Calculated properties

formula & symmetry & theory & result \\
\hline
orthorhombic SnPd$_{2}$Mg$_{6}$ & Immm, #71 & r2SCAN & plasma frequency 4.11 eV; rms Fermi velocity 5.78 ×10⁵ m/s; resistivity times mean free path 18.5 ×10⁻¹⁶ Ω m²; lowest plasma frequency 3.81 eV; highest plasma frequency 4.43 eV; resistivity times mean free path along best axis 16.4 ×10⁻¹⁶ Ω m² \\
hexagonal GaZnV$_{4}$N$_{2}$ & P$\bar{6}$m2, #187 & r2SCAN & plasma frequency 2.52 eV; rms Fermi velocity 2.42 ×10⁵ m/s; resistivity times mean free path 20.1 ×10⁻¹⁶ Ω m²; lowest plasma frequency 1.12 eV; highest plasma frequency 2.98 eV; resistivity times mean free path along best axis 14.6 ×10⁻¹⁶ Ω m² \\
orthorhombic Al$_{4}$Pd$_{2}$YBa & Amm2, #38 & r2SCAN & plasma frequency 3.58 eV; rms Fermi velocity 4.33 ×10⁵ m/s; resistivity times mean free path 18.3 ×10⁻¹⁶ Ω m²; lowest plasma frequency 2.99 eV; highest plasma frequency 4.20 eV; resistivity times mean free path along best axis 13.6 ×10⁻¹⁶ Ω m² \\
cubic RhRuTaSc & F$\bar{4}$3m, #216 & r2SCAN & plasma frequency 4.42 eV; rms Fermi velocity 3.88 ×10⁵ m/s; resistivity times mean free path 10.4 ×10⁻¹⁶ Ω m² \\